## Mn5Si3-type Zr5Si3, (10-11) facet, terminated by a half-occupied layer of Zr over Si
r²SCAN results
surface energy: 2.07 J/m²

## 2H-tungsten diselenide, P replacing Se next to Cl replacing Se
HSE06 results
remark: shallow levels aren't counted
only stable charge: 0 e

## Tb2Rh3Sn5 (Cmc2_1), (010) facet, terminated by Rh over Sn and Sn
r²SCAN results
outer atoms move out from slab middle (Rh): -0.22 Å

## Gd2WO6 (P2_12_12_1), (010) facet, terminated by Gd over O
r²SCAN results
surface energy: 1.07 J/m²